First-principles data

| crystal | space group | functional | theoretical direct gap Eg^dir [eV] | theoretical band gap with SOC [eV] | density ρ [g/cm^3] | decomposition energy ΔEd (compound minus competing phases) [meV per atom] |
|---|---|---|---|---|---|---|
| ordered CuAlTe1.5S0.5 | C2, No. 5 | hybrid DFT (HSE06) | 2.10 | 1.98 | 4.92 | 33 |